First-principles data

Crystal & Case & Theory & Remark & Result \\
\hline
a-Ga-Zn-O (cation ratio Ga:Zn = 1:2) & Zn atom (bonded to 4 O; 3.97 Å from the defect) at interstitial H (charge -1; as a hydroxyl; nearest metals Zn at 2.4 Å, Zn at 2.5 Å, Ga at 2.6 Å, Zn at 2.7 Å and Ga at 3.2 Å) & LAK on r2SCAN geometries & such values missed their lab check; a learned potential made the glass; the structure isn't a minimum in HSE06; metals trap two of the electrons, and in HSE06 such forms are almost never as stable as charge +1; includes a lasting rearrangement of the glass & ⁶⁷Zn quadrupolar coupling constant C_Q 17.5 MHz \\
a-In-Zn-O (cation ratio In:Zn = 1:2) & Zn atom (bonded to 5 O at 1.93 to 2.31 Å), quenched sample no. 4, free of defects & r2SCAN with semicore states & such values missed their lab check; a learned potential made the glass & ⁶⁷Zn quadrupolar coupling constant C_Q -17.4 MHz \\
a-In-Zn-O (cation ratio In:Zn = 1:5) & Zn atom (bonded to 4 O; 3.32 Å from the defect) at an O vacancy (charge +2; the missing O was bonded to 4 Zn; nearest metals Zn at 1.9 Å, Zn at 2.2 Å, Zn at 2.5 Å, Zn at 2.5 Å and Zn at 3.3 Å) & LAK on r2SCAN geometries & such values missed their lab check; a learned potential made the glass & ⁶⁷Zn quadrupolar coupling constant C_Q -7.7 MHz \\
a-Ga-Zn-O (cation ratio Ga:Zn = 1:5) & Zn atom (neighbours O at 1.98, 2.05 and 2.16 Å; H at 1.67 Å; nearest metal Zn at 2.85 Å; 1.67 Å from the defect) at interstitial H (charge -1; as H on metal; nearest metals Zn at 1.7 Å, Zn at 1.7 Å, Zn at 2.2 Å, Zn at 2.8 Å and Zn at 3.4 Å) & LAK on r2SCAN geometries & such values missed their lab check; a learned potential made the glass; usually not the lowest form at this charge & ⁶⁷Zn quadrupolar coupling constant C_Q -23.3 MHz; quadrupolar asymmetry parameter η$_Q$ 0.65 \\
a-Ga-Zn-O (cation ratio Ga:Zn = 1:1) & Zn atom (bonded to 5 O; to 4 O without the defect; 3.19 Å from the defect) at interstitial H (charge -1; as a hydroxyl; nearest metals Ga at 2.5 Å, Zn at 2.6 Å, Zn at 2.8 Å, Zn at 2.8 Å and Ga at 3.1 Å) & LAK on r2SCAN geometries & such values missed their lab check; a learned potential made the glass; metals trap two of the electrons; includes a lasting rearrangement of the glass & ⁶⁷Zn quadrupolar coupling constant C_Q 24.4 MHz \\
amorphous In-Ga-Zn oxide (In:Ga:Zn = 2:1:3) & Zn atom (bonded to 4 O and 1 H; to 5 O without the defect; 2.02 Å from the defect) at an O vacancy with one H 3.7 Å away (charge +1; as H on metal; the missing O was bonded to 3 In and 2 Zn; the metals nearest to the vacant site are Zn at 2.2 Å, In at 2.2 Å, In at 2.3 Å, In at 2.5 Å and Zn at 2.5 Å) & HSE06 on r2SCAN geometries & such values missed their lab check; a learned potential made the glass & ⁶⁷Zn quadrupolar coupling constant C_Q -28.6 MHz \\
amorphous In-Zn oxide (In:Zn = 1:1) & Zn atom (bonded to 4 O; 3.28 Å from the defect) at an O vacancy with one H 4.1 Å away (charge -1; as H on metal; the missing O was bonded to 2 In and 2 Zn; the metals nearest to the vacant site are Zn at 1.6 Å, In at 1.8 Å, In at 2.5 Å, In at 3.1 Å and Zn at 3.3 Å) & DFT (r2SCAN) & such values missed their lab check; a learned potential made the glass; metals trap two of the electrons, and in HSE06 such forms are almost never as stable as charge +1 & ⁶⁷Zn quadrupolar coupling constant C_Q 31.5 MHz; quadrupolar asymmetry parameter η$_Q$ 0.41 \\
a-In-Zn-O (cation ratio In:Zn = 1:3) & Zn atom (bonded to 3 O and 1 H; to 4 O without the defect; 2.14 Å from the defect) at an O vacancy holding one H (charge +1; as H on metal; the missing O was bonded to 4 Zn; nearest metals Zn at 1.9 Å, Zn at 2.0 Å, Zn at 2.1 Å, Zn at 2.7 Å and Zn at 3.4 Å) & LAK on r2SCAN geometries & such values missed their lab check; a learned potential made the glass & ⁶⁷Zn quadrupolar coupling constant C_Q 35.2 MHz \\
amorphous In-Ga-Zn oxide (In:Ga:Zn = 1:3:6) & Zn atom (bonded to 4 O; 3.69 Å from the defect) at an O vacancy holding one H (charge +1; as H on metal; the missing O was bonded to 1 In, 1 Ga and 2 Zn; nearest metals Zn at 1.9 Å, Zn at 2.0 Å, Ga at 2.4 Å, In at 2.4 Å and Zn at 2.9 Å) & DFT (r2SCAN) & such values missed their lab check; a learned potential made the glass & ⁶⁷Zn quadrupolar coupling constant C_Q 19.8 MHz; quadrupolar asymmetry parameter η$_Q$ 0.41 \\
amorphous phase of In-Ga-Zn-O with 2:3:1 cation stoichiometry & Zn atom (neighbours O at 1.91, 1.95, 2.10, 2.11 and 2.45 Å; nearest metal Ga at 2.93 Å; 3.05 Å from the defect) at interstitial H (charge +1; as a hydroxyl; nearest metals Ga at 2.5 Å, In at 2.7 Å, In at 2.9 Å, Zn at 3.1 Å and Ga at 3.1 Å) & HSE06 on r2SCAN geometries & such values missed their lab check; a learned potential made the glass & ⁶⁷Zn quadrupolar coupling constant C_Q -25.9 MHz; quadrupolar asymmetry parameter η$_Q$ 0.64 \\
a-InGaZnO$_4$ & Zn atom (bonded to 4 O; 3.80 Å from the defect) at an O vacancy with one H 2.2 Å away (charge -1; as H on metal; the missing O was bonded to 1 In, 1 Ga and 1 Zn; the metals nearest to the vacant site are In at 1.6 Å, Ga at 1.7 Å, Zn at 2.5 Å, Zn at 2.7 Å and Ga at 3.7 Å) & HSE06 on r2SCAN geometries & such values missed their lab check; a learned potential made the glass; metals trap two of the electrons, and in HSE06 such forms are almost never as stable as charge +1 & ⁶⁷Zn quadrupolar coupling constant C_Q 21.2 MHz \\
amorphous phase of In-Ga-Zn-O with 1:1:4 cation stoichiometry & Zn atom (with a share of the trapped electrons; neighbours O at 1.98, 1.98 and 2.16 Å; nearest metal Zn at 2.51 Å; 1.51 Å from the defect) at an O vacancy (charge 0; the missing O was bonded to 1 In and 3 Zn; nearest metals Zn at 1.5 Å, Zn at 1.6 Å, Zn at 1.6 Å, In at 2.4 Å and Zn at 3.6 Å) & LAK on r2SCAN geometries & such values missed their lab check; a learned potential made the glass & ⁶⁷Zn quadrupolar coupling constant C_Q 26.5 MHz; quadrupolar asymmetry parameter η$_Q$ 0.71 \\